Simulation summary

1. (010) 180° DW in polar Pca21-phase ZrO2, with the tetragonal pattern kept and the polar layers shifted by half a cell, strained across the polar axis by 0% along a and -1.5% along b: r²SCAN+rVV10 d_mean(Zr) inside a domain 2.154 angstrom, mean bond distance around Zr atoms at the domain wall 2.189 angstrom, d_mean(Zr) at the domain-wall-motion transition state 2.236 angstrom